Simulation summary

When InGaPSb (P3m1) is calculated with DFT (PBEsol), the lowest Γ-point phonon frequency excluding acoustic modes (imaginary reported as negative) is 35.25 1/cm.
When rock-salt CdS (Fm-3m) (+1.5% uniaxial strain along [001]) is calculated with DFT (PBEsol), the lowest Γ-point phonon frequency excluding acoustic modes (imaginary reported as negative) is 108.1 1/cm.